Calculations on Ba-substituted polar orthorhombic HfO₂ with Ba on 3.12% of cation sites and 1.56% of the O sites vacant to compensate it ((111) growth plane, 0% biaxial strain, disorder represented by a single quasi-random Hf₃₁BaO₆₃ supercell) with r2SCAN+rVV10 yield an average Z*_Born(Ba) of 2.86 e, an average Z*_Born(Hf) of 5.18 e and an average Z*_Born(O) of -2.60 e.

Calculations on polar orthorhombic (Pca21) ZrO2 with Ba on 6.25% of the cation sites and compensating vacancies on 3.12% of the O sites ((111) film at 0% biaxial strain, one quasi-random Zr30Ba2O62 cell) with r2SCAN+rVV10 yield an average Z*_Born(Ba) of 2.85 e, an average Z*_Born(Zr) of 5.33 e and an average Z*_Born(O) of -2.67 e.

With r2SCAN+rVV10, we obtain for tetragonal (P42/nmc) ZrO2 with Ba on 3.12% of the cation sites and compensating vacancies on 1.56% of the O sites (clamped to the polar phase's (111) plane at 0% biaxial strain, in its own lowest orientation, one quasi-random Zr31BaO63 cell) an average Z*_Born(Ba) of 2.83 e, an average Z*_Born(Zr) of 5.42 e and an average Z*_Born(O) of -2.71 e.

With r2SCAN+rVV10, we obtain for Ba-substituted polar orthorhombic Hf₀.₅Zr₀.₅O₂ with Ba on 3.12% of cation sites and 1.56% of the O sites vacant to compensate it ((111) growth plane, 0% biaxial strain, disorder represented by a single quasi-random Zr₁₆Hf₁₅BaO₆₃ supercell) an average Z*_Born(Ba) of 2.86 e, an average Z*_Born(Hf) of 5.24 e, an average Z*_Born(Zr) of 5.30 e and an average Z*_Born(O) of -2.64 e.

Calculations on Ba-substituted polar orthorhombic Hf₀.₅Zr₀.₅O₂ with Ba on 6.25% of cation sites and 3.12% of the O sites vacant to compensate it ((001) growth plane, -2% biaxial strain, disorder represented by a single quasi-random Hf₁₅Zr₁₅Ba₂O₆₂ supercell) with r2SCAN+rVV10 yield an average Z*_Born(Ba) of 2.87 e, an average Z*_Born(Hf) of 5.21 e, an average Z*_Born(Zr) of 5.28 e and an average Z*_Born(O) of -2.63 e.

Calculations on O-deficient, Ba-doped monoclinic ZrO₂ (P21/c), 6.25% of cation sites holding Ba and 3.12% of O sites empty for charge neutrality (relaxed lattice parameters and positions (zero stress), one Zr₃₀Ba₂O₆₂ SQS, no configurational averaging) with r2SCAN+rVV10 yield an average Z*_Born(Ba) of 2.88 e, an average Z*_Born(Zr) of 5.26 e and an average Z*_Born(O) of -2.64 e.

With r2SCAN+rVV10, we obtain for tetragonal (P42/nmc) ZrO2 with Ba on 9.38% of the cation sites and compensating vacancies on 4.69% of the O sites (stress-free, one quasi-random Zr29Ba3O61 cell) (remark: the tetragonal cell is distorted, and is tetragonal only on average) an average Z*_Born(Ba) of 2.86 e, an average Z*_Born(Zr) of 5.36 e and an average Z*_Born(O) of -2.69 e.

With r2SCAN+rVV10, we obtain for Ba-substituted polar orthorhombic Hf₀.₅Zr₀.₅O₂ with Ba on 6.25% of cation sites and 3.12% of the O sites vacant to compensate it (relaxed lattice parameters and positions (zero stress), one Hf₁₅Zr₁₅Ba₂O₆₂ SQS, no configurational averaging) an average Z*_Born(Ba) of 2.85 e, an average Z*_Born(Hf) of 5.21 e, an average Z*_Born(Zr) of 5.27 e and an average Z*_Born(O) of -2.63 e.